Simulation summary

La2Zn (Cmcm) was studied in r2SCAN meta-GGA, where its formation energy per atom equals -0.22 eV per atom.

Within DFT-LDA, GaIr3La2 (R-3m) (remark: doubtful: it includes the strain energy of another functional's geometry) is found to have a formation energy per atom of -0.74 eV per atom.

Within r2SCAN meta-GGA, NiYB2 (Amm2) (remark: without LO-TO splitting) is found to have a highest optical phonon frequency at Γ of 1022 cm^-1.

Within DFT (PBEsol), La6GaFeO2 (Fm-3m) (remark: not the ground state) is found to have a Voigt-Reuss-Hill Poisson ratio ν_VRH of 0.308, an isotropic aggregate V_P of 4.091 km s⁻¹, a polycrystalline transverse sound velocity of 2.155 km s⁻¹ and a Debye temperature from elastic wave velocities of 249.0 K.

Within EAM (force field), TaPt8 (I4/mmm) is found to have a Hill-averaged shear modulus G_H of 45.78 GPa, a modulus of elasticity (Hill average) of 129.4 GPa, an elastic constant C11 of 327.2 GPa, an elastic constant C12 of 190.0 GPa, an elastic constant C13 of 229.0 GPa and an elastic constant C33 of 275.1 GPa.

Within DFT-LDA, TiCu2Na2Te4 (C2/m) (remark: doubtful: it includes the strain energy of another functional's geometry) is found to have a formation energy per atom of -0.53 eV per atom.

Cu2LaBaGe2 (P4mm) was studied in HSE12s, where its mean density of states in a window of roughly ±0.2 eV centred on E_F equals 0.369 states/eV per atom.

Within r2SCAN+rVV10, HfSe2 (R-3m) (on the lattice of TiSe2) is found to have a lowest ω_opt(Γ) (< 0 if imaginary) of 109.0 cm^-1.

Y3Zn2Si (P4/mmm) was studied in HSE06 hybrid DFT, where its formation energy per atom equals -0.47 eV per atom.

Sc3InGa2N6 (P3m1) was studied in r2SCAN+SOC, where its hole effective mass m_h* harmonically averaged over directions equals 0.516 m₀.

Co2YP2 (I4/mmm) was studied in HSE06 hybrid DFT, where its cell volume per atom equals 13.6 Å³ per atom.

Ga4NP2As (I-42m) was studied in WC (remark: doubtful: it includes the strain energy of another functional's geometry), where its formation energy per atom equals -0.31 eV per atom.

Within mBEEF, Sc2Fe3Ir (R-3m) is found to have a magnetic moment of 1.06 μB/atom.

TiV3Ru4 (P4/mmm) was studied in DFT (PBEsol), where its lowest ω_opt(Γ) (< 0 if imaginary) equals 109.6 cm^-1.

LiNbRhTl (F-43m) was studied in WC, where its formation energy per atom equals -0.20 eV per atom.

Within CHGNet 0.3.0 (machine-learned potential), B3 ZnO ([110] axis strained uniaxially by -1.6%) is found to have an E_strain of 0.921 meV/atom and a σ_uniaxial (tensile > 0) of -1.543 GPa.